First-principles data

MnAs8Te (Pc) by r2SCAN => magnetic moment per atom 0.00 Bohr magnetons per atom